crystal & system & theory & softest optical mode frequency at q = 0 (negative if unstable) [cm^-1] \\
\hline
hcp Ti & -3.6% (0001) biaxial strain & LDA & 91.68 \\